NiPtCu<sub>4</sub> in No. 6 by DFT (PBEsol) -> formation energy from the elements -0.05 eV/atom
YNaSSe in No. 160, shear strain of +3% between the [0001] and [1-100] directions by r2SCAN meta-GGA -> computed band gap 2.36 eV
CaP<sub>2</sub>S<sub>4</sub> in No. 87 by DFT (PBEsol) -> formation energy from the elements -0.32 eV/atom
BaMgYTaO6 in F-43m by MACE-MPA-0 (machine-learned potential) (remark: without LO-TO splitting) -> ω<sub>max</sub>(Γ) 815 1/cm